Computed values

Task: estimate the LDA result for rhombohedral Ba$_3$Sb$_2$O$_8$ in R-3m, no. 166 ((0001) biaxial strain, ε = -1.2%).
Answer: E$_{strained}$ − E$_{unstrained}$ 1.947 meV/atom and mean in-plane stress σ$_∥$ (positive = tensile) -1.422 GPa

Task: estimate the r2SCAN+D3(BJ) result for trigonal TiSnS$_3$Te in P3m1, no. 156.
Answer: computed energy gap 0.00 eV

Q: What does rVV10 give for La4Sb2S3 in P-3m1?
A: The effective mass of electrons is 0.61 mₑ.

Q: What does GGA-PBEsol give for Ga7Sb5As2 in R3m (at 1 GPa)?
A: The cell volume per atom is 26.4 Å^3/atom.